{"formula": "fluorinated α-Al2O3(0001) (5.1 terminal + 5.1 bridging F nm⁻²)", "case": "recoil ejection of AlF from the surface, collective outward surface-normal recoil of 33.07 eV on AlF with its co-shared ligands, 5 Al-O and 2 F-Al substrate bonds, Al 3.24 Å below the highest atom, 1.37 nm² cell, 0 K, one trajectory, ejecta = kicked atoms and ligands that came along, less those that separated", "xc": "r2SCAN molecular dynamics", "rise of the departing fragment at 124.87 fs [angstrom]": 6.53, "rise of the departing fragment at 152.17 fs [angstrom]": 7.02}